Simulation summary

Crystal; System; Functional; Remark; Calculated mean energy of the lowest minority-spin Ge p level in the gap (above the valence band edge) [eV]; Calculated bottom of the lowest minority-spin Ge p level in the gap (above the valence band edge) [eV]; Calculated top of the lowest minority-spin Ge p level in the gap (above the valence band edge) [eV]; Filling of the lowest minority-spin Ge p level in the gap [%]; Share on Ge of the lowest minority-spin Ge p level in the gap [%]
cubic BN (F-43m) with Ge on 1.56% of the N sites (1.3×10²¹ cm⁻³); periodic array of neutral dopants, at the undoped r2SCAN lattice, site symmetry 3m, no spin-orbit coupling; DFT (r2SCAN); "not checked against measurements; another form is close in energy, and other methods may prefer it"; 1.81; 1.64; 2.05; 100; 35